Simulation summary

A Br atom (bonded to 3 Ir of the surface) of reacted TiBr4 (split into Br3Ti (on Ir and O) and Br (on Ir)) on Ir(111) with a quarter monolayer of O adsorbed at fcc hollows in a (2×2) pattern (θ = 0.98 nm⁻²) was studied in r²SCAN on r²SCAN+rVV10 geometries (remark: other products may be lower), where its Bader charge of Br (ground state) equals -0.17 e, its Bader charge of Br (with the core hole, counting its charge) equals 0.12 e and its adsorbate's gain of Bader electrons with the core hole (which overstates the charge transfer) equals 0.75.